{"formula": "tetragonal Ag4VO4", "sg": "I-4, no. 82", "xc": "optB88-vdW", "remark": "doubtful", "density of states within about 0.2 eV of the Fermi energy [states/eV per atom]": 0.203}